{"compound": "monoclinic Ga9Sr5", "space_group": "C2/m", "system": "neutral Sr vacancy (18-fold site), 42-atom cell, Sr-rich growth conditions", "method": "r2SCAN+rVV10", "formation enthalpy [eV]": 1.5}
{"compound": "tetragonal PtIr5", "space_group": "P4/mmm", "method": "DFT-PBEsol", "atomic volume [A^3/atom]": 14}
{"compound": "pyrite-type MgO2", "method": "hybrid DFT (HSE06)", "atomic volume [A^3/atom]": 9}
{"compound": "(100) orthorhombic Au6La5Sr surface", "space_group": "Cmmm", "system": "7.9 Å thick", "method": "DFT (r2SCAN)", "N(E) within ~0.2 eV of EF [states/eV per atom]": 0.778}